DFT results

In4Al2N3P3 (Cm), S on the P site (next to 2 Al and 2 In), 1 out of 9
functional: HSE06 hybrid DFT
substitution energy: -1.27 eV

CdHg3ZnTe5 (R3m), Sb substituting for Te (site 4 of 5), 1 in 20
functional: DFT (PBEsol)
substitution energy: 1.27 eV

Pt2Te3 (C2/m), W on the Pt site (next to 3 Pt and 3 Te), 1 out of 12
functional: r²SCAN+rVV10
substitution energy: 1.97 eV

NbSn3S8 (P3m1), I on the S site (site 3 of 8), 1 out of 24
functional: r²SCAN+D3(BJ)
remark: doubtful: the cells may differ in a second way, such as a distortion that only some of them made, so their differences needn't come from the stated change
substitution energy: 0.88 eV

Ti (P6/mmm), Ge substituting for Ti (14-fold site), 1 in 36
functional: SOGGA11
remark: doubtful: it includes the strain energy of another functional's geometry
substitution energy: -1.05 eV

Mn5Si3 (P63/mcm), Co on the Mn site (15-fold site), 1 out of 20
functional: DFT (PBEsol)
remark: doubtful
substitution energy: -0.05 eV

Ba2WO3F4 (Cc), P on the O site (site 2 of 3), 1 out of 12
functional: DFT (PBEsol)
substitution energy: 6.49 eV

NbMo3S3Se5 (Cm), Bi substituting for S (next to 2 Mo and 1 Nb), 1 in 6
functional: DFT-LDA
remark: doubtful: it includes the strain energy of another functional's geometry
substitution energy: 2.57 eV

Sr2Pt3Sn (R-3m), K substituting for Sr, 1 in 8
functional: OFR2
substitution energy: 1.29 eV

TiNb4WC4 (P-1), Hf on the Ti site, 1 out of 4
functional: r²SCAN+SOC
remark: doubtful: it includes the strain energy of another functional's geometry
substitution energy: 0.25 eV

Sc4Ir3 (R-3m), Ti on the Sc site (7-fold site), 1 out of 16
functional: DFT (PBEsol)
substitution energy: 0.16 eV

InFeB2O6 (R-3), Mg on the In site, 1 out of 7
functional: r²SCAN+rVV10
remark: not the ground state
substitution energy: -0.57 eV

Ca5NbN4F2 (Amm2), Sb on the Nb site, 1 out of 4
functional: HSE06 hybrid DFT
remark: doubtful: it includes the strain energy of another functional's geometry
substitution energy: 4.04 eV

Bi2Te3-type diindium tritelluride (R-3m), Ge on the In site, 1 out of 14
functional: DFT-LDA
remark: doubtful: it includes the strain energy of another functional's geometry
substitution energy: 0.63 eV

LaCo3CuC (P6/mmm), B substituting for C, 1 in 6
functional: DFT (PBEsol)
substitution energy: -0.30 eV

HfZrS3Te (P-3m1), Cl on the S site (site 3 of 3), 1 out of 18
functional: optB88-vdW
remark: doubtful: it includes the strain energy of another functional's geometry
substitution energy: -0.10 eV